With r²SCAN, we obtain for the (001) facet of RaIrAl4 (Pmma, no. 51) a work function Φ of 1.79 eV.
Calculations on the (210) surface of Ti3Sn (Fm-3m) with r²SCAN yield a work function Φ of 3.68 eV.
With r2SCAN+rVV10, we obtain for Cs3TaO4 (P213, no. 198) a formation energy of -2.47 eV atom⁻¹.
Calculations on K2HF (R-3m) with r²SCAN yield a volume of 20.4 Å3/atom.